According to optB86b-vdW, BiAlO3 [Pbam] has a net moment of 0.00 μB/atom.